{"compound": "HfGeSiO6", "space_group": "P2, #3", "method": "r2SCAN", "remark": "doubtful", "hole mass (harmonic mean over directions) [m_e]": 2.586}
{"compound": "Al3In2BN6", "space_group": "Cm, #8", "method": "GLLB-SC", "remark": "doubtful", "hole mass (harmonic mean over directions) [m_e]": 0.785}
{"compound": "Ge5Si", "space_group": "Imm2, #44", "system": "under biaxial strain of -0.75% in the (001) plane", "method": "PBEsol", "remark": "doubtful: the gap is so narrow that the bands may be inverted", "hole mass (harmonic mean over directions) [m_e]": 0.067}
{"compound": "SnZrTi2O8", "space_group": "I-4, #82", "system": "+2.4% axial strain in the [001] direction", "method": "PBEsol", "hole mass (harmonic mean over directions) [m_e]": 2.956, "energy relative to the unstrained cell [meV/atom]": 3.487, "uniaxial stress, positive in tension [GPa]": 4.564}
{"compound": "cubic Si3N4", "system": "under 16 GPa", "method": "GFN1-xTB (tight binding)", "hole mass (harmonic mean over directions) [m_e]": 0.911}
{"compound": "rhombohedral Al4C3", "space_group": "R-3m", "system": "+2.4% biaxial strain in the (11-20) plane", "method": "PBE", "hole mass (harmonic mean over directions) [m_e]": 0.657, "energy relative to the unstrained cell [meV/atom]": 13.91, "mean in-plane stress, positive in tension [GPa]": 7.748}
{"compound": "TiHfSr2O6", "space_group": "P4/mmm, #123", "method": "PBE", "remark": "doubtful", "hole mass (harmonic mean over directions) [m_e]": 1.278}
{"compound": "Sn2YKO6", "space_group": "Amm2, #38", "system": "under 5 GPa", "method": "PBEsol", "hole mass (harmonic mean over directions) [m_e]": 1.556}
{"compound": "GeSc2S2Te2", "space_group": "I-4m2, #119", "method": "PBE", "hole mass (harmonic mean over directions) [m_e]": 0.264}
{"compound": "MgCd3ZnTe5", "space_group": "Cm", "system": "+2% biaxial strain in the (001) plane", "method": "LDA", "hole mass (harmonic mean over directions) [m_e]": 0.169}
{"compound": "SnZn2O4", "space_group": "Pbam, #55", "system": "under biaxial strain of -0.5% in the (001) plane", "method": "PBEsol", "remark": "doubtful", "hole mass (harmonic mean over directions) [m_e]": 4.375}
{"compound": "LiNaAsPN4", "space_group": "I-4, #82", "method": "LAK", "remark": "doubtful", "hole mass (harmonic mean over directions) [m_e]": 1.422}
{"compound": "GeSi2N4", "space_group": "Cc, #9", "system": "under biaxial strain of +2% in the (001) plane", "method": "PBEsol", "remark": "doubtful", "hole mass (harmonic mean over directions) [m_e]": 1.283, "energy relative to the unstrained cell [meV/atom]": 11.40}
{"compound": "LiInH2F2", "space_group": "R3m, #160", "method": "optB88-vdW", "hole mass (harmonic mean over directions) [m_e]": 0.896}
{"compound": "Zn3MgSe2Te2", "space_group": "P3m1, #156", "method": "LDA", "hole mass (harmonic mean over directions) [m_e]": 0.317}
{"compound": "AlSc3N4", "space_group": "P-43m, #215", "method": "GLLB-SC", "hole mass (harmonic mean over directions) [m_e]": 3.410}
{"compound": "GeSi7", "space_group": "Amm2, #38", "method": "rSCAN", "hole mass (harmonic mean over directions) [m_e]": 0.202}
{"compound": "ZrHfPb2O6", "space_group": "P4/mmm, #123", "method": "PBE", "remark": "doubtful", "hole mass (harmonic mean over directions) [m_e]": 1.739}
{"compound": "SnZn4SiO8", "space_group": "I-4, #82", "method": "PBEsol", "remark": "doubtful", "hole mass (harmonic mean over directions) [m_e]": 3.382}
{"compound": "Al3Sc4N7", "space_group": "R-3m, #166", "method": "PBEsol", "hole mass (harmonic mean over directions) [m_e]": 0.437}
{"compound": "beta-In2S3", "system": "under biaxial strain of -1% in the (001) plane", "method": "LDA", "hole mass (harmonic mean over directions) [m_e]": 1.136, "energy relative to the unstrained cell [meV/atom]": 0.958, "mean in-plane stress, positive in tension [GPa]": -0.646}
{"compound": "CdPbSSe", "space_group": "R3m, #160", "system": "under biaxial strain of -1.5% in the (0001) plane", "method": "LAK", "hole mass (harmonic mean over directions) [m_e]": 0.539}
{"compound": "Ba2TiSnO6", "space_group": "P4/mmm", "method": "r2SCAN", "remark": "doubtful", "hole mass (harmonic mean over directions) [m_e]": 1.455}
{"compound": "Nb2TaK3O9", "space_group": "Cm, #8", "system": "under biaxial strain of +2% in the (100) plane", "method": "PBE", "hole mass (harmonic mean over directions) [m_e]": 1.695}